Formula  Space group  Case  Theory  Remark  Result
MoNbS<sub>2</sub>Se<sub>2</sub>  P-6m2, #187  -  GFN1-xTB (tight binding)  doubtful: it relaxed to a cell whose proportions differ from the given one's by over 8%  density of states N(E) averaged over approximately E<sub>F</sub> ± 0.4 eV 0.665 states/eV per atom
M'-lutetium orthotantalate  P2/c, #13  vanadium on the tantalum site, 1 in 4  PET-MAD-S 1.6 (machine-learned potential)  -  energy of substitution 2.30 eV
MgAg2GeO4  I-4  (100) surface, 12.5 Å film  HSE12s  -  E<sub>vac</sub> − E<sub>VBM</sub> 7.19 eV
RuTa<sub>4</sub>  I4/m, #87  (100) facet, 10.8 Å film  PET-MAD-S 1.6 (machine-learned potential)  -  surface energy γ 2.84 J/m²
A15 Nb3Al  Pm-3n  Zn substituting for Nb, 1 in 24  r2SCAN+SOC  -  density of states N(E) averaged over approximately E<sub>F</sub> ± 0.4 eV 0.978 states/eV per atom
Y6GeP2Se3  P-1  neutral Se vacancy (site 2 of 2), 36-atom cell  BEEF-vdW  -  density of states N(E) averaged over approximately E<sub>F</sub> ± 0.4 eV 0.321 states/eV per atom
ordered Sr<sub>0.8</sub>Ca<sub>0.2</sub>O  I4/m, #87  (001) facet, 7.6 Å film  LDA  -  CBM depth below vacuum 1.49 eV
Nb<sub>5</sub>Te  Cmmm, #65  (010) facet, 6.9 Å film  PET-OMat-S (machine-learned potential)  -  surface energy γ 2.63 J/m²
LaAu2ZnGa2  P-3m1  (11-20) surface, 8.8 Å film  r²SCAN  -  density of states N(E) averaged over approximately E<sub>F</sub> ± 0.2 eV 0.596 states/eV per atom
Sn<sub>3</sub>In<sub>12</sub>Mg  P4/mmm, #123  neutral vacant indium site (site 2 of 5), 32-atom cell  r²SCAN  -  maximum displacement of a host atom from its unrelaxed position 0.180 Å
RhPt<sub>5</sub>Ce<sub>2</sub>B<sub>2</sub>  I4/mmm, #139  -  GGA-PBEsol  -  ΔH<sub>f</sub> -0.61 eV/atom
PtNb<sub>2</sub>  I4/mcm, #140  (101) facet, 6.0 Å film  MACE-MPA-0 (machine-learned potential)  -  surface energy γ 2.04 J/m²
GaScMg  P31m, #157  neutral vacant gallium site (next to 6 Mg and 3 Sc), 27-atom cell, from the pure elements  HSE  doubtful: it includes the strain energy of another functional's geometry  energy of formation 1.96 eV
ReMo<sub>3</sub>S<sub>6</sub>Se<sub>2</sub>  Imm2, #44  vanadium on the molybdenum site (next to 6 S), 1 in 6  HSE06+D3(BJ)  -  density of states N(E) averaged over approximately E<sub>F</sub> ± 0.4 eV 0.127 states/eV per atom
ordered GeSe<sub>0.5</sub>Te<sub>0.5</sub>  Pmc2<sub>1</sub>, #26  sheet, 1 layer  r2SCAN+rVV10  -  mean distance to the closest neighbouring atom 2.591 Å; vertical distance between the top and bottom atoms 2.707 Å; lattice parameter a 4.021 Å; unit cell dimension b 4.452 Å
BaLaCuS2Se  Cmcm  Cl substituting for Se, 1 in 6  optB88-vdW  -  calculated largest gap near E<sub>F</sub> 1.432 eV; calculated E<sub>gap</sub> (HOMO-LUMO) 0.000 eV